IrPtAu2(11-20) slab (P-6m2), 8.3 Å thick by r2SCAN → vacuum work function 5.07 eV
As2Se3 (diarsenic triselenide) (C2/m), 2D sheet, thickness 1 layer by HSE06@PBE → EA 4.14 eV
Sr2ZrMnO6 (P4/mmm) by LDA (remark: doubtful) → near-Fermi-level density of states (DOS, window half-width ≈ 0.4 eV) 0.164 states/eV per atom, spin polarisation near the Fermi level 85.75 %
InGa3N4 (Cm), (010) surface, 8.2 Å film by HSE06@PBE → ionisation energy 6.40 eV